Simulation summary

Crystal & Space group & Theory & Remark & Result \\
\hline
AgHg$_2$GaSe$_2$S$_2$ & P1 & HSE & doubtful: it includes the strain energy of another functional's geometry & energy of formation -0.43 eV per atom \\
SnTiO4 & Cc & rigid-ion Morse (force field) & doubtful & volume 26.0 Å³ per atom \\
Ag$_2$IrBr$_6$ & Fm-3m & rMGGAC & - & calculated band gap 0.00 eV \\
CdZrO$_3$ & R-3c & GGA-PBEsol & - & lowest optical phonon at the zone centre (negative if imaginary) -82.58 cm⁻¹ \\